{"compound": "GaN", "space_group": "P63mc", "system": "O on N's site at the threading mixed (a+c) dislocation, Burgers vector 1/3⟨11-23⟩, line along [0001], glide plane (1-100), lowest core structure found, one defect per 10.4 Å of line", "method": "r²SCAN", "dNN(O) at the dislocation core, q = +1 [Å]": 1.85, "Löwdin charge on O at the dislocation core in charge state +1 [e]": -0.71, "distance of the lowest-energy site from the dislocation core centre, charge state +1 [Å]": 4.5, "excess Voronoi volume, in the undecorated dislocation core, of the lowest-energy site for defect charge +1 [%]": 3.2}
{"compound": "Al", "space_group": "Fm-3m", "system": "oxygen interstitial at an edge dislocation with Burgers vector b = 1/2⟨110⟩, 1/2⟨110⟩(111) slip system, dislocation line along ⟨112⟩, one defect every 9.8 Å along the dislocation", "method": "GGA-PBEsol", "nearest-neighbor distance of O at the dislocation core [Å]": 1.92, "Löwdin charge on O at the dislocation core [e]": -0.73, "core-centre distance of the minimum-energy site [Å]": 2.0, "excess Voronoi volume of its most stable site in the clean dislocation core [%]": 5.7}
{"compound": "Ni", "space_group": "Fm-3m", "system": "interstitial O at the 1/2⟨110⟩ edge dislocation, Burgers vector 1/2⟨110⟩, line along ⟨112⟩, glide plane (111), one defect per 8.7 Å of line", "method": "RPBE", "dNN(O) in the bulk [Å]": 1.92, "q_Löwdin(O), bulk [e]": -0.87, "local magnetic moment of O in the bulk host (Hirshfeld partitioning) [Bohr magnetons]": 0.15}
{"compound": "Ru", "space_group": "P63/mmc", "system": "O interstitial at the 1/3⟨11-20⟩{1-100} edge dislocation, b = 1/3⟨11-20⟩, line direction [0001], slip plane (1-100), one defect per 8.5 Å of dislocation line", "method": "GGA-PBEsol", "dNN(O) in the bulk [Å]": 1.86, "q_Löwdin(O), bulk [e]": -0.47}